Calculated properties

Task: estimate the ωB97M-V//ωB97X-D3(BJ) result for gaseous MoCp(NO) (name: (cyclopentadienyl)(nitrosyl)molybdenum).
Answer: contribution of molybdenum 5s atomic orbitals to the molecular orbital holding the excess electron in the relaxed anion 32 %, contribution of molybdenum 4d atomic orbitals to the molecular orbital holding the excess electron in the relaxed anion 31 %, contribution of oxygen 2p atomic orbitals to the molecular orbital holding the excess electron in the relaxed anion 12 %, contribution of carbon 2p atomic orbitals to the molecular orbital holding the excess electron in the relaxed anion 10 %, contribution of nitrogen 2p atomic orbitals to the molecular orbital holding the excess electron in the relaxed anion 8 % and portion of the geometry-optimised anion's extra-electron orbital falling outside the shells occupied in the free atoms 5 %

Q: What does ωB97M-V//ωB97X-D3(BJ) give for gaseous MoOBr (name: bromooxomolybdenum) (remark: a ground state's spin is unsure)?
A: The contribution of molybdenum 5s atomic orbitals to the molecular orbital holding the excess electron in the relaxed anion is 50 %, the contribution of molybdenum 4d atomic orbitals to the molecular orbital holding the excess electron in the relaxed anion is 42 %, the contribution of oxygen 2p atomic orbitals to the molecular orbital holding the excess electron in the relaxed anion is 5 % and the r.m.s. radius of the attached electron's orbital in the geometry-optimised anion is 1.9 Å.

Task: estimate the ωB97M-V//ωB97X-D3(BJ) result for gaseous Mo(OH)2 (name: dihydroxomolybdenum).
Answer: contribution of molybdenum 5s atomic orbitals to the molecular orbital holding the excess electron in the relaxed anion 71 %, contribution of molybdenum 4d atomic orbitals to the molecular orbital holding the excess electron in the relaxed anion 22 %, portion of the geometry-optimised anion's extra-electron orbital falling outside the shells occupied in the free atoms 4 % and r.m.s. radius of the attached electron's orbital in the geometry-optimised anion 2.4 Å

Q: What does ωB97M-V//ωB97X-D3(BJ) give for gaseous Mo(CO)2(NH3) (name: amminedicarbonylmolybdenum)?
A: The contribution of molybdenum 5s atomic orbitals to the molecular orbital holding the excess electron in the relaxed anion is 49 %, the contribution of carbon 2s atomic orbitals to the molecular orbital holding the excess electron in the relaxed anion is 6 %, the portion of the geometry-optimised anion's extra-electron orbital falling outside the shells occupied in the free atoms is 35 % and the r.m.s. radius of the attached electron's orbital in the geometry-optimised anion is 3.1 Å.

Q: What does ωB97M-V//ωB97X-D3(BJ) give for gaseous Mo(CO) (name: carbonylmolybdenum) (remark: a ground state's spin is unsure; spin-contaminated)?
A: The contribution of molybdenum 5s atomic orbitals to the molecular orbital holding the excess electron in the relaxed anion is 80 %, the contribution of molybdenum 4d atomic orbitals to the molecular orbital holding the excess electron in the relaxed anion is 4 %, the portion of the geometry-optimised anion's extra-electron orbital falling outside the shells occupied in the free atoms is 13 % and the r.m.s. radius of the attached electron's orbital in the geometry-optimised anion is 2.7 Å.